Computed values

Y3Cu2Ag [P4/mmm] by GGA-PBEsol → bulk modulus 77 GPa
Zr4PtCu [P4/mmm] by MACE-MPA-0 (machine-learned potential) → shear modulus (Hill average) 58.89 GPa, Young's modulus (Hill average) 156.0 GPa, elastic constant C11 232.8 GPa, elastic constant C12 111.3 GPa, elastic constant C13 123.3 GPa, elastic constant C33 169.1 GPa
ScTa2Al4 [I4/mmm], Cd substituting for Sc, 1 in 4 by r²SCAN → substitution energy 2.76 eV
(100)-oriented MgGa₂Al₂ surface [I4/mmm], 8.2 Å film by r2SCAN+SOC → surface energy 0.83 J/m²
TaNbCAs [P-6m2], Bi at the As position (next to 6 Nb), 1 in 8 by HSE → substitution energy 2.52 eV
RuN2 [Pnnm] by PBEsol+DMFT → largest lasting moment of a d shell in the paramagnet 0.141 μB, largest instantaneous moment of a d shell 1.466 μB
IrO3 [R-3c], neutral O interstitial, 32-atom cell, O-rich by HSE (remark: doubtful: it includes the strain energy of another functional's geometry) → defect formation energy 2.71 eV
La₂Au₃Zn₆ [P31m], neutral antisite Au on the Zn sublattice (8-fold site), 33-atom cell, from the pure elements by r2SCAN+D4 → defect formation energy -0.48 eV
Zr2IrP [P21/m], (010) surface, 3.8 Å film by DFT-LDA → density of states within about 0.2 eV of the Fermi level 0.856 states/eV per atom
InGa₅Te₃Se₃ [Cm], sheet, 2 layers by HSE06+D3 → mean distance to the nearest neighbour 2.519 Å, height between the outermost atoms 13.06 Å, mean spacing of the layers 7.547 Å
Cs₃K₃Te₂SSe₃ [R3] by HSE → hole mass (harmonic mean over directions) 2.582 m_e, energy of mixing from CsKTeSe and CsKSSe in the P3m1 structure 5.028 meV/atom
In₃Al₃P₂As₄ [P3m1], Ge at the P position (next to 4 Al), 1 in 6 by r²SCAN (remark: doubtful) → substitution energy 2.00 eV